Calculated properties

crystal & space group & functional & result & experiment \\
\hline
MgVO$_2$ & R$\bar{3}$m & DFT-r2SCAN & density 4.67 g cm⁻³; ΔE vs. competing phases 10 meV per atom; cohesive energy 5.62 eV atom⁻¹ & - \\
Cr7Se9Br3 & Cm & DFT-r2SCAN & density 5.18 g cm⁻³; ΔE vs. competing phases 33 meV per atom; cohesive energy 3.55 eV atom⁻¹ & - \\
LiMo$_3$NS$_5$ & Cm & r2SCAN+rVV10 & density 4.80 g cm⁻³; ΔE vs. competing phases 29 meV per atom; cohesive energy 4.96 eV atom⁻¹ & - \\
U$_2$ZrP$_3$ & I4/mmm & DFT-PBE & density 8.95 g cm⁻³; ΔE vs. competing phases -11 meV per atom; cohesive energy 6.01 eV atom⁻¹; Fermi-level density of states 1.15 per eV per atom & - \\
wurtzite AlP & P63mc & DFT-r2SCAN & density 2.34 g cm⁻³; ΔE vs. competing phases 5 meV per atom; cohesive energy 4.23 eV atom⁻¹ & AlP (F-43m): cohesive energy = 4.26 eV per atom; AlP (cubic, F-43m): density = 2.4 g/cm³ (300 K) \\
CoFeO$_3$ & R$\bar{3}$ & DFT-PBE & density 5.69 g cm⁻³; ΔE vs. competing phases 67 meV per atom; cohesive energy 4.95 eV atom⁻¹ & - \\
LaRhBi & Pnma & DFT-PBE & density 9.98 g cm⁻³; ΔE vs. competing phases 21 meV per atom; cohesive energy 4.92 eV atom⁻¹; Fermi-level density of states 1.02 per eV per atom & - \\
CoI$_6$ & I4$_1$/a & r2SCAN+U+rVV10 & density 4.34 g cm⁻³ & - \\
Ca$_3$Zn$_2$Si$_4$ & P$\bar{6}$2m & DFT-r2SCAN & density 3.20 g cm⁻³; ΔE vs. competing phases -22 meV per atom; cohesive energy 3.62 eV atom⁻¹; Fermi-level density of states 0.29 per eV per atom & - \\
BaY2S4 & Cmcm & r2SCAN+rVV10 & density 4.10 g cm⁻³; ΔE vs. competing phases 29 meV per atom; cohesive energy 5.80 eV atom⁻¹ & BaY2S4 (CaFe2O4 type, Pnma): density = 4.03 g/cm³ (X-ray density) \\
PaAl$_4$ & Imma & DFT-r2SCAN & density 5.96 g cm⁻³; ΔE vs. competing phases -1 meV per atom; cohesive energy 4.37 eV atom⁻¹; Fermi-level density of states 0.93 per eV per atom & - \\
gadolinium sesquioxide (Gd$_2$O$_3$) & Pnma & DFT-r2SCAN & density 8.10 g cm⁻³; ΔE vs. competing phases 100 meV per atom; cohesive energy 6.93 eV atom⁻¹ & Gd2O3 (cubic D5_3, Ia-3): density = 7.407 g/cm³ \\